[DFT (r2SCAN)] amorphous InGaZnO4 of low density (5.24 g/cm³), O atom (bonded to 1 In, 1 Ga and 1 Zn; 2.87 Å from the defect) at an O vacancy (charge +2; the missing O was bonded to 2 In, 1 Ga and 1 Zn; nearest metals Zn at 1.9 Å, Ga at 2.0 Å, In at 2.3 Å, In at 3.1 Å and In at 3.6 Å) (remark: not checked against measurements; a learned potential made the glass; includes a lasting rearrangement of the glass; without the cell's charged background, about 0.2 eV higher per unit of positive charge; with the core hole its sign may differ): initial-state ΔBE(O 1s) vs. the O mean in the defect-free film = -0.20 eV, O 1s BE shift (initial state only, same atom, defective minus pristine) = -0.20 eV